According to ωB97M-V//PBE0-D3(BJ), the gas-phase reaction V(nPr)Cl3 → VCl3 + nPr (remark: unsure, as CCSD(T) disagrees) has a BDE at 298 K of 160.2 kJ/mol, a free energy change ΔG for the reaction at 298 K, 1 bar of 103 kJ/mol, a free energy change ΔG for the reaction at 500 K, 1 bar of 65 kJ/mol and a free energy change ΔG for the reaction at 700 K, 1 bar of 27 kJ/mol. At the ωB97M-V//PBE0-D3(BJ) level, the gas-phase reaction Zn(iPr)2 → Zn(iPr) + iPr (remark: this method missed its lab check) shows a BDE at 298 K of 248.1 kJ/mol, a free energy change ΔG for the reaction at 298 K, 1 bar of 192 kJ/mol, a free energy change ΔG for the reaction at 500 K, 1 bar of 152 kJ/mol and a free energy change ΔG for the reaction at 700 K, 1 bar of 112 kJ/mol. At the PBE0-D3(BJ) level, the gas-phase reaction VO(OMe)3 → VO(OMe)2 + OMe (remark: not checked against measurements) shows a BDE at 298 K of 334.7 kJ/mol and a reaction entropy at 298 K and 1 bar of 183 J/(mol K). At the r²SCAN-D4//PBE0-D3(BJ) level, the gas-phase reaction V(NH2)4 → V(NH2)3 + NH2 (remark: not checked against measurements) shows a BDE at 298 K of 333.9 kJ/mol. At the PBE0-D3(BJ) level, the gas-phase reaction Pt(MeCp)Me3 → Pt(MeCp)Me2 + Me (remark: not checked against measurements) shows a BDE at 298 K of 212.5 kJ/mol and a reaction entropy at 298 K and 1 bar of 176 J/(mol K). At the ωB97M-V//PBE0-D3(BJ) level, the gas-phase reaction MoCl2(OH)3 → MoCl2(OH)2 + OH (remark: not checked against measurements) shows a BDE at 298 K of 283.8 kJ/mol, a free energy change ΔG for the reaction at 298 K, 1 bar of 235 kJ/mol, a free energy change ΔG for the reaction at 500 K, 1 bar of 202 kJ/mol and a free energy change ΔG for the reaction at 700 K, 1 bar of 169 kJ/mol. At the PBE0-D3(BJ) level, the gas-phase reaction LiI → Li + I (remark: not checked against measurements) shows a BDE at 298 K of 328.0 kJ/mol and a reaction entropy at 298 K and 1 bar of 88 J/(mol K). At the ωB97M-V//PBE0-D3(BJ) level, the gas-phase reaction WF(OH)5 → WF(OH)4 + OH (remark: not checked against measurements) shows a BDE at 298 K of 327.4 kJ/mol, a free energy change ΔG for the reaction at 298 K, 1 bar of 281 kJ/mol, a free energy change ΔG for the reaction at 500 K, 1 bar of 251 kJ/mol and a free energy change ΔG for the reaction at 700 K, 1 bar of 221 kJ/mol. At the r²SCAN-D4//PBE0-D3(BJ) level, the gas-phase reaction PbH3 → PbH2 + H shows a BDE at 298 K of 145.1 kJ/mol. According to r²SCAN-D4//PBE0-D3(BJ), the gas-phase reaction TaMeF4 → TaF4 + Me has a BDE at 298 K of 278.2 kJ/mol. At the ωB97M-V//PBE0-D3(BJ) level, the gas-phase reaction Y(OAc)3 → Y(OAc)2 + OAc (remark: not checked against measurements; the functionals disagree widely) shows a BDE at 298 K of 606.7 kJ/mol, a free energy change ΔG for the reaction at 298 K, 1 bar of 552 kJ/mol, a free energy change ΔG for the reaction at 500 K, 1 bar of 513 kJ/mol and a free energy change ΔG for the reaction at 700 K, 1 bar of 474 kJ/mol. At the ωB97M(2)//PBE0-D3(BJ) level, the gas-phase reaction Zn(Me-amd)2 → Zn(Me-amd) + Me-amd (Me-amd: N,N'-dimethylacetamidinato) (remark: not checked against measurements) shows a BDE at 298 K of 366.5 kJ/mol. According to ωB97M-V//PBE0-D3(BJ), the gas-phase reaction WCl5(AsH3) → WCl5 + AsH3 (remark: this method missed its lab check; spin-orbit coupling is treated only roughly) has a BDE at 298 K of 46.1 kJ/mol, a free energy change ΔG for the reaction at 298 K, 1 bar of 5 kJ/mol, a free energy change ΔG for the reaction at 500 K, 1 bar of -24 kJ/mol and a free energy change ΔG for the reaction at 700 K, 1 bar of -52 kJ/mol. According to CCSD(T)//PBE0-D3(BJ), the gas-phase reaction Si(NH2)(OMe)3 → Si(OMe)3 + NH2 (remark: not checked against measurements) has a BDE at 298 K of 482.2 kJ/mol. At the r²SCAN-D4//PBE0-D3(BJ) level, the gas-phase reaction GaBr3(py) → GaBr3 + pyridine (py: pyridine) (remark: this method missed its lab check) shows a BDE at 298 K of 134.6 kJ/mol. According to CCSD(T)//PBE0-D3(BJ), the gas-phase reaction BeI2 → BeI + I (remark: not checked against measurements) has a BDE at 298 K of 384.4 kJ/mol. According to ωB97M-V//PBE0-D3(BJ), the gas-phase reaction Ta(NEt)(NH2)3 → Ta(NEt)(NH2)2 + NH2 (remark: not checked against measurements) has a BDE at 298 K of 426.0 kJ/mol, a free energy change ΔG for the reaction at 298 K, 1 bar of 379 kJ/mol, a free energy change ΔG for the reaction at 500 K, 1 bar of 347 kJ/mol and a free energy change ΔG for the reaction at 700 K, 1 bar of 317 kJ/mol. At the r²SCAN-D4//PBE0-D3(BJ) level, the gas-phase reaction CoBr → Co + Br shows a BDE at 298 K of 329.7 kJ/mol. At the PBE0-D3(BJ) level, the gas-phase reaction GaCp → Ga + Cp (remark: not checked against measurements) shows a BDE at 298 K of 348.9 kJ/mol and a reaction entropy at 298 K and 1 bar of 151 J/(mol K). At the ωB97M-V//PBE0-D3(BJ) level, the gas-phase reaction ZnMe(OSiH3) → Zn(OSiH3) + Me (remark: this method missed its lab check) shows a BDE at 298 K of 323.9 kJ/mol, a free energy change ΔG for the reaction at 298 K, 1 bar of 282 kJ/mol, a free energy change ΔG for the reaction at 500 K, 1 bar of 251 kJ/mol and a free energy change ΔG for the reaction at 700 K, 1 bar of 221 kJ/mol. According to ωB97M(2)//PBE0-D3(BJ), the gas-phase reaction InMe3(SMe2) → InMe3 + Me2S (remark: this method missed its lab check) has a BDE at 298 K of 55.3 kJ/mol. At the ωB97M-V//PBE0-D3(BJ) level, the gas-phase reaction RhCp(chd) → Rh(chd) + Cp (chd: 1,3-cyclohexadiene) (remark: not checked against measurements; unsure, as CCSD(T) disagrees; a structure keeps a stray imaginary mode) shows a BDE at 298 K of 435.7 kJ/mol, a free energy change ΔG for the reaction at 298 K, 1 bar of 371 kJ/mol, a free energy change ΔG for the reaction at 500 K, 1 bar of 327 kJ/mol and a free energy change ΔG for the reaction at 700 K, 1 bar of 284 kJ/mol. At the ωB97M-V//PBE0-D3(BJ) level, the gas-phase reaction CBr2 → CBr + Br shows a BDE at 298 K of 254.2 kJ/mol, a free energy change ΔG for the reaction at 298 K, 1 bar of 219 kJ/mol, a free energy change ΔG for the reaction at 500 K, 1 bar of 194 kJ/mol and a free energy change ΔG for the reaction at 700 K, 1 bar of 169 kJ/mol. At the ωB97M-V//PBE0-D3(BJ) level, the gas-phase reaction WCl2(OH)4 → WCl(OH)4 + Cl shows a BDE at 298 K of 245.1 kJ/mol, a free energy change ΔG for the reaction at 298 K, 1 bar of 204 kJ/mol, a free energy change ΔG for the reaction at 500 K, 1 bar of 176 kJ/mol and a free energy change ΔG for the reaction at 700 K, 1 bar of 148 kJ/mol.